{"compound": "HfMoN2", "space_group": "P-6m2", "system": "-3% uniaxial strain parallel to [1-100]", "method": "DFT (PBE)", "D(E) averaged from about 0.2 eV below to about 0.2 eV above EF [states/eV per atom]": 0.250, "mean magnitude of the group velocity on the Fermi surface [10⁵ m/s]": 2.930, "energy difference ΔE with respect to the unstrained lattice [meV atom⁻¹]": 13.99, "uniaxial stress σ (positive in tension) [GPa]": -13.62}
{"compound": "ScInAl2N4", "space_group": "P2/m", "method": "DFT (PBEsol)", "unit cell dimension a [Å]": 5.247, "b [Å]": 3.058, "cell parameter along the c axis [Å]": 5.324, "volumetric mass density [g/cc]": 5.553, "average nearest-neighbor distance [Å]": 2.108, "interaxial angle β in the conventional cell [degrees]": 109.2}
{"compound": "W2Mo2GeSi7", "space_group": "P4mm", "system": "+2.4% biaxial strain in the (001) plane", "method": "DFT (r2SCAN)", "strain perpendicular to the (001) plane [%]": -0.762}
{"compound": "Pt3Hg", "space_group": "Pm-3m", "system": "+0.8% biaxial strain in the (111) plane", "method": "DFT (r2SCAN)", "min. optical phonon freq. at Γ (imag. as negative) [cm⁻¹]": 91.90}
{"compound": "ZrSSe", "system": "atomically thin sheet, biaxial in-plane strain ε = -1.6%", "method": "GLLB-SC", "electron effective mass [m0]": 0.40}
{"compound": "W4S5Se3", "space_group": "Pm", "system": "+0.5% biaxial strain parallel to (001)", "method": "PBE+D3(BJ)", "unit cell dimension a [Å]": 5.567, "b [Å]": 3.215, "cell parameter along the c axis [Å]": 12.38, "volumetric mass density [g/cc]": 8.486, "average nearest-neighbor distance [Å]": 2.442, "min. Se–1NN distance [Å]": 2.525}
{"compound": "In3B3N5P", "space_group": "P-6m2", "method": "rev-vdW-DF2", "volumetric mass density [g/cc]": 4.586, "average nearest-neighbor distance [Å]": 1.915, "unit cell dimension a [Å]": 3.228, "cell parameter along the c axis [Å]": 19.18, "mean bond length between the In site and its 3 nearest neighbours [Å]": 1.966}
{"compound": "SnAsSe", "system": "atomically thin sheet", "method": "HSE06@PBE", "calculated band gap Eg [eV]": 2.43}